{"compound": "monoclinic LaAlTaNbO8", "space_group": "P2, monoclinic", "method": "HSE", "V/N [Å3/atom]": 12}